C (Fd-3m), -2% biaxial strain in the (001) plane by PBEsol (remark: doubtful) → E_strained − E_unstrained 17.42 meV/atom
Mg3NF3 (Pm-3m), +2.4% biaxial strain in the (111) plane by PBE → E_strained − E_unstrained 9.391 meV/atom, average in-plane normal stress (+ tensile, − compressive) 5.366 GPa
wurtzite BeO (P63mc), -1% biaxial strain in the (0001) plane by Tersoff (force field) → E_strained − E_unstrained 2.579 meV/atom, average in-plane normal stress (+ tensile, − compressive) -5.668 GPa
carobbiite (potassium fluoride), +2% biaxial strain in the (001) plane by PET-OMat-S (machine-learned potential) → E_strained − E_unstrained 3.093 meV/atom, average in-plane normal stress (+ tensile, − compressive) 1.173 GPa
AlBNP (P3m1), -1.5% uniaxial strain along [1-100] by PBE → E_strained − E_unstrained 2.851 meV/atom, uniaxial normal stress (compression negative) -5.149 GPa
CdTe (cadmium(II) telluride), +1.5% biaxial strain in the (111) plane by LDA → E_strained − E_unstrained 3.354 meV/atom, average in-plane normal stress (+ tensile, − compressive) 1.157 GPa
2H-tin(IV) sulfide (P3̄m1), +1.6% biaxial strain in the (0001) plane by MACE-MPA-0+D3(BJ) (machine-learned potential) → E_strained − E_unstrained 6.138 meV/atom, average in-plane normal stress (+ tensile, − compressive) 2.666 GPa
Zn₂SSe (P3m1), -1.5% biaxial strain in the (0001) plane, other dimensions held by PBEsol → E_strained − E_unstrained 6.283 meV/atom, average in-plane normal stress (+ tensile, − compressive) -2.740 GPa